With r²SCAN+rVV10, we obtain for R-3m Sr2NBr(10-14) on P63/mmc MoSe2(0001), fit 2 a work of separation of 0.458 J/m², a shortest distance across of 3.25 Å and an interface dipole of -1.09 eV.
With r²SCAN+rVV10, we obtain for an Au(110)/Sr2Nb2O7(010) stack a shortest distance across of 2.35 Å and an interface dipole of 0.781 eV.